{"compound": "lead monoxide", "system": "2D form", "method": "DFT-LDA", "electron effective mass [electron masses]": 0.37}
{"compound": "In2 N5 Sc2 Y1", "space_group": "No. 71", "system": "+2% biaxial strain in the (100) plane, other dimensions held", "method": "GGA-PBE", "electron effective mass [electron masses]": 0.40}
{"compound": "manganese tantalate", "space_group": "No. 136", "method": "GGA-PBE", "electron effective mass [electron masses]": 1.40}
{"compound": "Cs1 Hg1 Se3 Y1", "space_group": "No. 63", "system": "+1% biaxial strain in the (001) plane", "method": "DFT-LDA", "electron effective mass [electron masses]": 0.20}
{"compound": "tripotassium vanadate", "space_group": "No. 121", "method": "GGA-PBE", "remark": "doubtful", "electron effective mass [electron masses]": 0.90}
{"compound": "Ge1 Hf2 Pd1 Pt1 Si1", "space_group": "No. 25", "method": "GGA-PBEsol", "electron effective mass [electron masses]": 0.70}
{"compound": "CdAl4O7", "space_group": "C2/c", "system": "+2.4% uniaxial strain along [100], other dimensions held", "method": "WC", "electron effective mass [electron masses]": 0.40}
{"compound": "m-hafnia", "system": "at 6 GPa", "method": "WC", "electron effective mass [electron masses]": 1.30}
{"compound": "cubic perovskite CsCdF3", "space_group": "Pm-3m", "system": "+1.2% uniaxial strain along [001]", "method": "PBE+D3", "electron effective mass [electron masses]": 0.39}
{"compound": "Al1 In1 N4 Sc2", "space_group": "No. 10", "system": "+1.8% shear strain between [100] and [010]", "method": "GGA-PBEsol", "electron effective mass [electron masses]": 0.49}
{"compound": "pyrochlore yttrium hafnate", "space_group": "No. 227", "system": "+1% uniaxial strain along [110]", "method": "GGA-PBE", "remark": "doubtful: the differences between the cells may be largely numerical noise or rounding", "electron effective mass [electron masses]": 0.64}
{"compound": "Hf1 Ni2 Sn2 Zr1", "space_group": "No. 160", "method": "SCAN", "electron effective mass [electron masses]": 0.53}
{"compound": "Pb3ZrTi2O9", "space_group": "Cmmm", "method": "r²SCAN", "electron effective mass [electron masses]": 0.74}
{"compound": "Nb1 O5 Ta1", "space_group": "No. 10", "system": "+1.2% biaxial strain in the (001) plane", "method": "GLLB-SC", "remark": "doubtful", "electron effective mass [electron masses]": 1.84}
{"compound": "ZnSnO2", "space_group": "P4/nmm", "system": "at 16 GPa", "method": "rev-vdW-DF2", "remark": "doubtful: the gap is so narrow that the bands may be inverted", "electron effective mass [electron masses]": 0.38}
{"compound": "ordered Sn0.5Si0.5C", "space_group": "No. 186", "method": "GGA-PBE", "electron effective mass [electron masses]": 0.35}
{"compound": "C2 Hf1 Si1", "space_group": "No. 186", "system": "+1.6% biaxial strain in the (0001) plane", "method": "GGA-PBEsol", "electron effective mass [electron masses]": 0.32}
{"compound": "C2 Si1 Ti1", "space_group": "No. 156", "system": "+2.4% biaxial strain in the (0001) plane", "method": "GLLB-SC", "remark": "doubtful", "electron effective mass [electron masses]": 0.37}
{"compound": "Sr3ScNbO7", "space_group": "I4mm", "method": "GGA-PBE", "electron effective mass [electron masses]": 0.43}
{"compound": "As1 S1 Se2 Tl3", "space_group": "No. 8", "system": "+0.8% uniaxial strain along [001]", "method": "GGA-PBE", "electron effective mass [electron masses]": 0.35}
{"compound": "rock-salt MgS", "space_group": "Fm-3m", "method": "GGA-PBE", "electron effective mass [electron masses]": 0.34}
{"compound": "h-boron nitride", "system": "+2% uniaxial strain along [11-20]", "method": "r²SCAN", "electron effective mass [electron masses]": 0.55}
{"compound": "Ga1 In3 Se2 Te2", "space_group": "No. 8", "method": "PBE+D3(BJ)", "remark": "doubtful: the gap is so narrow that the bands may be inverted", "electron effective mass [electron masses]": 0.08}
{"compound": "InPS3", "space_group": "Immm", "method": "GGA-PBE", "remark": "doubtful", "electron effective mass [electron masses]": 0.87}